Computed values

amorphous InGa<sub>3</sub>Zn<sub>2</sub>O<sub>8</sub> capped with amorphous HfO<sub>2</sub>, O atom (bonded to 2 Ga at 1.86 to 1.87 Å and 1 Zn at 2.00 Å; 3.6 Å into the amorphous InGa3Zn2O8 from the interface) in a stack
functional: HSE06 ΔSCF
remark: atoms' shifts narrowly missed their lab check; one small model of the interface
oxygen 1s binding energy minus its average over the interior of the amorphous InGa<sub>3</sub>Zn<sub>2</sub>O<sub>8</sub> layer: 0.29 eV

clean AlN(10-10), O atom (bonded to H and C; donating an H bond to N) of intact adsorbed acetic acid, θ = 1.08 nm⁻²
functional: HSE06 ΔSCF on r²SCAN+rVV10 geometries
remark: not checked against measurements; at best metastable, as a reacted form is lower
O 1s BE shift (ref. O bound to H and C in AcOH gas): -3.89 eV

SiO<sub>2</sub>/4H-SiC (polar faces, model 2), O atom (bonded to 1 C at 1.46 Å and 1 Si at 1.63 Å with an angle of 128°; 0.7 Å into the amorphous SiO2 from the interface at the C face (000-1) of 4H-SiC) in a stack
functional: PBEsol ΔSCF on HSE06 geometries
remark: atoms' shifts narrowly missed their lab check; one small model of the interface
oxygen 1s binding energy minus its average over the interior of the amorphous SiO<sub>2</sub> layer: -0.35 eV
initial-state shift ΔE<sub>B</sub> of the O 1s level relative to its mean in the interior of the amorphous SiO<sub>2</sub>: 0.64 eV
screening contribution to the O 1s binding energy shift relative to the average in the amorphous SiO<sub>2</sub> interior: -0.99 eV

amorphous InGaZnO<sub>4</sub> capped with amorphous SiO<sub>2</sub>, O atom (bonded to 1 Si at 1.59 Å and 1 In at 2.00 Å with an angle of 144°; 2.6 Å from the defect's centre; 1.1 Å into the amorphous SiO2 from the interface) at an O vacancy (charge +2; 1.3 Å into the amorphous InGaZnO4 from the interface) in a stack
functional: r²SCAN ΔSCF on HSE06 geometries
remark: atoms' shifts narrowly missed their lab check; one small model of the interface; includes a wider rearrangement of the stack; atoms move off their sites; not converged with the cell's size
change in the same atom's O 1s binding energy on introducing the defect: 0.89 eV

non-crystalline In–Ga–Zn oxide with [In]:[Ga]:[Zn] = 1:1:2, O atom (neighbours Zn at 1.98 Å (which has 3 O), In at 2.08 Å (6 O), In at 2.16 Å (6 O); 3.37 Å from the defect) at an O vacancy (charge 0; the missing O was bonded to 1 In and 2 Zn; nearest metals In at 1.8 Å, Zn at 1.8 Å, Zn at 2.2 Å, Zn at 2.8 Å and In at 3.4 Å)
functional: r²SCAN ΔSCF
remark: not checked against measurements; a learned potential made the glass
O 1s BE shift vs. mean O BE of the defect-free film: -1.10 eV

α-cristobalite SiO2(101) with 4.9 single silanols per nm², O atom (in C2H8HfInO3; bonded to H and Hf; accepting an H bond from O) of the adsorbed product of the step Hf-O-H* + InMe3 → Hf-O-InMe2* + CH4 (earlier: HfCl4 binds at O-H and loses Cl as HCl, then H2O replaces the grafted group's Cl with OH, releasing HCl (three times)), coverage 0.61 per nm²
functional: HSE06 ΔSCF on r²SCAN+rVV10 geometries
remark: not checked against measurements; the product may have lower forms
O 1s binding energy shift relative to O bonded to 2 H in gas-phase H<sub>2</sub>O: -2.24 eV

amorphous InGaZnO<sub>4</sub> generated with a cooling rate of 270 K/ps, O atom (neighbours Ga at 1.84 Å (which has 4 O), Ga at 1.86 Å (4 O), Zn at 2.06 Å (4 O); 3.56 Å from the defect) at an O vacancy holding one H (charge -1; as H on metal; the missing O was bonded to 2 In, 1 Ga and 1 Zn; nearest metals Ga at 1.8 Å, Zn at 1.9 Å, In at 2.3 Å, In at 3.5 Å and In at 3.6 Å)
functional: HSE06 ΔSCF on r²SCAN geometries
remark: not checked against measurements; a learned potential made the glass; metals trap two of the electrons, and in HSE06 such forms are almost never as stable as charge +1; includes a lasting rearrangement of the glass; without the cell's charged background, about 0.2 eV higher per unit of positive charge
O 1s BE shift vs. mean O BE of the defect-free film: -0.09 eV

amorphous InGaZn<sub>4</sub>O<sub>7</sub> capped with amorphous Al<sub>2</sub>O<sub>3</sub>, O atom (bonded to 2 Al at 1.77 to 1.90 Å and 1 Ga at 1.86 Å; 0.4 Å into the amorphous Al2O3 from the interface) in a stack
functional: PBEsol ΔSCF on HSE06 geometries
remark: atoms' shifts narrowly missed their lab check; one small model of the interface; includes this model's interface dipole
oxygen 1s binding energy minus its average over the interior of the amorphous InGaZn<sub>4</sub>O<sub>7</sub> layer: 1.13 eV
initial-state shift ΔE<sub>B</sub> of the O 1s level relative to its mean in the interior of the amorphous InGaZn<sub>4</sub>O<sub>7</sub>: 0.12 eV
screening contribution to the O 1s binding energy shift relative to the average in the amorphous InGaZn<sub>4</sub>O<sub>7</sub> interior: 1.01 eV

amorphous In-Zn-O with In:Zn = 1:2, O atom (neighbours Zn at 2.02 Å (which has 4 O), Zn at 2.06 Å (4 O), Zn at 2.09 Å (4 O), In at 2.12 Å (5 O); 2.34 Å from the defect) at an O vacancy (charge +2; the missing O was bonded to 3 In and 2 Zn; nearest metals Zn at 2.2 Å, In at 2.4 Å, In at 2.4 Å, Zn at 2.4 Å and In at 2.6 Å)
functional: HSE06 ΔSCF on r²SCAN geometries
remark: not checked against measurements; a learned potential made the glass; without the cell's charged background, about 0.2 eV higher per unit of positive charge
O 1s BE shift vs. mean O BE of the defect-free film: 0.58 eV

amorphous In-Ga-Zn oxide (In:Ga:Zn = 1:2:1), O atom (of a hydroxyl; neighbours Ga at 1.90 Å (which has 4 O), Ga at 1.97 Å (5 O); H at 0.971 Å; 0.97 Å from the defect) at interstitial H (charge +1; as a hydroxyl; nearest metals Ga at 2.4 Å, Ga at 2.4 Å, Zn at 2.4 Å, Ga at 2.7 Å and Zn at 2.8 Å)
functional: r²SCAN ΔSCF
remark: a learned potential made the glass; without the cell's charged background, about 0.2 eV higher per unit of positive charge
O 1s BE shift vs. mean O BE of the defect-free film: 2.00 eV

1L MoS<sub>2</sub> covered by amorphous HfO<sub>2</sub>, O atom (bonded to 1 O at 1.44 Å and 3 Hf at 2.29 to 2.32 Å; 1.4 Å from the defect's centre; 3.2 Å into the amorphous HfO2 from the interface) at an O dangling bond (backed by one Hf) (charge +1; 2.4 Å into the amorphous HfO2 from the interface) in a stack
functional: HSE06 ΔSCF on HSE06+D3(BJ) geometries
remark: atoms' shifts narrowly missed their lab check; one small model of the interface; atoms move off their sites
change in the same atom's O 1s binding energy on introducing the defect: 3.13 eV

monoclinic-phase (001) HfO<sub>2</sub> on top of a-SiO<sub>2</sub>, O atom (bonded to 1 Si at 1.57 Å and 1 Hf at 1.95 Å with an angle of 165°; 2.6 Å from the defect's centre; 0.7 Å into the amorphous SiO2 from the interface) at an O vacancy (charge -2; 1.8 Å into the monoclinic HfO2 from the interface) in a stack
functional: r²SCAN ΔSCF on HSE06 geometries
remark: atoms' shifts narrowly missed their lab check; one small model of the interface; includes this model's interface dipole
O 1s core-electron binding energy (CEBE) minus its mean inside the monoclinic HfO<sub>2</sub> without the defect: -0.65 eV

Si(001)/SiO<sub>2</sub>/HfO<sub>2</sub> stack, O atom (bonded to 2 Si at 1.64 to 1.66 Å with an angle of 140°; 5.8 Å from the defect's centre; 1.0 Å into the amorphous SiO2 from the Si/SiO2 interface at the channel's upper face) at interstitial H (charge +1; 0.9 Å into the Si from the Si/SiO2 interface at the channel's upper face) in a stack
functional: HSE06 ΔSCF
remark: atoms' shifts narrowly missed their lab check; one small model of the interface
change in the same atom's O 1s binding energy on introducing the defect: 0.24 eV

amorphous Al2O3 with 7.2 OH per nm², O atom (bonded to S) of intact adsorbed MeSO3H, coverage 0.90 per nm²
functional: HSE06 ΔSCF on r²SCAN+rVV10 geometries
remark: not checked against measurements; one small patch, and a learned potential made the glass; the surface is metastable, as it has a lower form; at best metastable, as a reacted form is lower
core-level shift (CLS) of O 1s with respect to O bound to S in the free methanesulfonic acid molecule: -0.75 eV

clean wz-ZnO(10-10) surface, O atom (in ClMoO2; bonded to Mo, and to Zn of the surface) of the adsorbed product of the step MoO2Cl2 → MoO2Cl* + Cl*, θ = 0.75 nm⁻²
functional: PBEsol ΔSCF on r²SCAN+rVV10 geometries
remark: not checked against measurements; the product may have lower forms; less sure, as electrons probably drifted into a level that the hole pulls down
O 1s core-electron binding energy shift (ΔCEBE) relative to O bound to Mo in an isolated MoO<sub>2</sub>Cl<sub>2</sub> molecule: -2.30 eV

ordered Hf<sub>0.5</sub>Zr<sub>0.5</sub>O<sub>2</sub> (Pc), O vacancy (V<sub>O</sub>), polar orthorhombic phase, Hf and Zr in alternate (001) planes, charge +2, on the O site with 2 Hf at 2.04 to 2.14 Å and 1 Zr at 2.17 Å, atom: O with 2 Hf at 2.09 to 2.10 Å and 1 Zr at 2.25 Å, 2.4 Å from the defect
functional: r²SCAN ΔSCF
remark: such values missed their lab check
O 1s core-level shift relative to the same site in the perfect crystal: 0.57 eV
O 1s core-level binding energy shift relative to the average over O sites in the perfect crystal: 0.35 eV
initial-state O 1s binding-energy shift with respect to the corresponding site in the pristine crystal: 0.67 eV
screening contribution to the O 1s binding-energy shift with respect to the corresponding site in the pristine crystal: -0.10 eV

amorphous In-Ga-Zn oxide (In:Ga:Zn = 5:1:6), O atom (of a hydroxyl; neighbours Zn at 2.03 Å (which has 6 O), In at 2.16 Å (5 O); H at 0.968 Å; 0.97 Å from the defect) at interstitial H (charge -1; as a hydroxyl; nearest metals Zn at 2.5 Å, In at 2.6 Å, In at 2.6 Å, Ga at 2.7 Å and Zn at 2.9 Å)
functional: HSE06 ΔSCF on r²SCAN geometries
remark: a learned potential made the glass; it may ionize in a larger cell; metals trap two of the electrons, and in HSE06 such forms are almost never as stable as charge +1; without the cell's charged background, about 0.2 eV higher per unit of positive charge
O 1s BE shift vs. mean O BE of the defect-free film: 0.47 eV

SiO<sub>2</sub> on strained Si<sub>0.75</sub>Ge<sub>0.25</sub>(001) lattice-matched in plane to Si, O atom (bonded to 2 Si at 1.62 to 1.64 Å with an angle of 132°; 3.1 Å from the defect's centre; 2.9 Å into the amorphous SiO2 from the interface) at an O vacancy (charge 0; 0.2 Å into the Si0.75Ge0.25 from the interface) in a stack
functional: PBEsol ΔSCF on HSE06 geometries
remark: atoms' shifts narrowly missed their lab check; one small model of the interface; the alloy is an ordered stand-in
O 1s core-level shift with respect to the mean binding energy in the interior of a-SiO<sub>2</sub> without the defect: -0.16 eV
initial-state contribution to the O 1s core-level shift relative to the mean line position inside defect-free amorphous SiO<sub>2</sub>: 0.07 eV
O 1s CLS, screening part (ref. mean line inside defect-free a-SiO<sub>2</sub>): -0.23 eV

amorphous In-Ga-Zn oxide (In:Ga:Zn = 2:3:1), O atom (of a hydroxyl; neighbours Ga at 2.05 Å (which has 5 O), Ga at 2.09 Å (6 O), In at 2.38 Å (5 O); H at 0.969 Å; 0.97 Å from the defect) at interstitial H (charge -1; as a hydroxyl; nearest metals Ga at 2.3 Å, Ga at 2.4 Å, Ga at 2.5 Å, In at 2.5 Å and In at 2.8 Å)
functional: LAK ΔSCF on r²SCAN geometries
remark: a learned potential made the glass; it may ionize in a larger cell; metals trap two of the electrons, and in HSE06 such forms are almost never as stable as charge +1; without the cell's charged background, about 0.2 eV higher per unit of positive charge
O 1s BE shift vs. mean O BE of the defect-free film: 0.58 eV

amorphous In-Ga-Zn oxide (In:Ga:Zn = 10:1:1), O atom (neighbours Ga at 1.85 Å (which has 4 O), In at 2.04 Å (5 O), In at 2.22 Å (5 O); 2.87 Å from the defect) at an O vacancy (charge +2; the missing O was bonded to 3 In; nearest metals In at 2.3 Å, In at 2.5 Å, In at 3.0 Å, In at 3.2 Å and In at 3.5 Å)
functional: LAK ΔSCF on r²SCAN geometries
remark: not checked against measurements; a learned potential made the glass; without the cell's charged background, about 0.2 eV higher per unit of positive charge
O 1s BE shift vs. mean O BE of the defect-free film: 0.67 eV

β-Si3N4(0001) with 6.0 NH2 and 6.0 NH per nm², O atom (in C5HF6O2, which has no bond to the surface; bonded to C; accepting an H bond from N; one of 2 alike) of reacted hexafluoroacetylacetone (enol) (split into C5HF6O2 (with no bond to the surface) and H (on N)), coverage 0.67 per nm²
functional: HSE06 ΔSCF on r²SCAN+rVV10 geometries
remark: not checked against measurements; other products may be lower
core-level O 1s binding-energy shift (relative to O bonded to C in gaseous Hhfac): -3.87 eV

amorphous In<sub>2</sub>O<sub>3</sub> (a-In<sub>2</sub>O<sub>3</sub>), O atom (of a hydroxyl; neighbours In at 2.17 Å (which has 5 O), In at 2.19 Å (5 O), In at 2.61 Å (6 O); H at 0.971 Å; 0.97 Å from the defect) at an O vacancy holding two H (charge +2; as one H on metal and a hydroxyl; the missing O was bonded to 4 In; nearest metals In at 1.9 Å, In at 2.2 Å, In at 2.3 Å, In at 2.5 Å and In at 3.7 Å)
functional: LAK ΔSCF on r²SCAN geometries
remark: a learned potential made the glass; without the cell's charged background, about 0.2 eV higher per unit of positive charge
O 1s BE shift vs. mean O BE of the defect-free film: 2.52 eV

clean RuAl(110), O atom (bonded to C, and to Ru of the surface; one of 2 alike) of intact adsorbed Co(CO)3(NO), θ = 1.00 nm⁻²
functional: RPBE ΔSCF on r²SCAN+rVV10 geometries
remark: not checked against measurements; at best metastable, as a reacted form is lower
O 1s binding energy plus the adsorbate-free surface's work function minus the 1s binding energy of O bonded to C in gaseous Co(CO)<sub>3</sub>(NO): -4.39 eV

(111)Ge/GeO<sub>2</sub> structure, O atom (bonded to 2 Ge at 1.73 to 1.74 Å with an angle of 142°; 5.7 Å into the amorphous GeO2 from the interface) in a stack
functional: r²SCAN ΔSCF on HSE06 geometries
remark: atoms' shifts narrowly missed their lab check; one small model of the interface
oxygen 1s binding energy minus its average over the interior of the amorphous GeO<sub>2</sub> layer: -0.02 eV